hydroxylated HfO2(-111) of the monoclinic phase, with 2.3 terminal and 2.3 bridging OH groups per nm², reaction O-H* + O-SiH(NMe2)2* → (O)2SiH(NMe2)* + HNMe2 (later ligand exchange; following O-H* + SiH(NMe2)3 → O-SiH(NMe2)2* + HNMe2; the grafted Si is bonded to one O of the surface), lateral cell size 1.31 nm² by rev-vdW-DF2//r2SCAN+rVV10 (remark: not checked against measurements; includes a rearrangement after desorption; other bonds change too; the by-product is still bonded) → gaseous product desorption energy -0.15 eV